AsBePSn (I2₁2₁2₁), Sn_Be defect by r2SCAN with HSE06 band edges (remark: further charges may be stable) => transition level above valence band (+2/0) 1.17 eV, transition level below conduction band (+2/0) 0.20 eV
pyrochlore yttrium hafnate (Fd3̄m), (110) surface, terminated by half a layer of O, with half a layer of YHf, half a layer of O and YHfO₃ beneath, from the bulk band edges by r²SCAN => ionization potential 5.91 eV
aluminium antimonide (F4̄3m), electron trapped by its own lattice distortion by r2SCAN+rVV10 (remark: no self-trapped carrier was found) => trapping energy 0.00 eV
ZnTe (F-43m), N on Te's site next to a vacancy of Zn by HSE06 (remark: N_Te–v_Zn(+2) can rearrange into a lower defect; the host may rearrange around N_Te–v_Zn(+2); N_Te–v_Zn can rearrange into a lower defect) => binding energy (positive if they attract) (N_Te(-1) + v_Zn(0) + 3 h⁺ → N_Te–v_Zn(+2)) 0.63 eV
LaPtSi2 (Cmcm), (001) surface, ending in LaPtSi2 over LaPtSi2 by r²SCAN => work function 3.82 eV
YCu3O4 (Pm-3n), (100) surface, ending in half a plane of YCu2 over CuO4 by r²SCAN => outer atoms move out from slab middle (Y) -0.22 Å
Ba₃MgO₉Ru₂ (P6₃/mmc), (101̄0) surface, terminated by Ba₂O₂ (out of Ba₂Ru₂O₂), with 2 O, 2 Ru (out of Ba₂Ru₂O₂) and 4 O beneath by r²SCAN => tensile surface stress averaged over directions 1.6 N/m
YₓLa₁₋ₓB₆ (x = 0.75) (Pm3̄m), disordered solid solution by r²SCAN => mixing energy 1.2 meV/atom, interaction parameter 0.045 eV per shared site, density 3.99 g/cm³, volume above Vegard's law 0.0 %
laurionite-type barium hydroxide iodide, I_O defect by HSE06 => transition level above valence band (+1/-1) 2.73 eV, transition level below conduction band (+1/-1) 2.55 eV
CdS₄Zn₃ (P4̄3m), (210) surface, terminated by half a layer of Zn, with S, Zn (out of CdZn) and S beneath, from the bulk band edges by HSE06 => ionization potential 6.45 eV
AlGa₃O₆ (P1̄), (001) surface, terminated by 2 O, with GaAl beneath by r²SCAN => filled surface states above valence top 1.29 eV, tensile surface stress averaged over directions -0.7 N/m
LaAg3P2S8 (C2/c), As on S's site, site 8f at 0.13 0.05 0.02, in the growth that favours it most by r2SCAN with HSE06 band edges => formation energy with Fermi level in mid gap 0.89 eV